DFT results

Calculations on the (0001) facet of Cu₂ReBr₆ (P-3, trigonal) (slab: large) with the study of adsorption in HSE06 (starting from r2SCAN+rVV10's structures) yield a HSE06 adsorption energy of CO of -0.46 eV.

With r2SCAN+rVV10, we obtain for V(As)⁰ in As₉S₇ (P1, triclinic) a change in total cell magnetization due to one vacancy of 1 Bohr magnetons.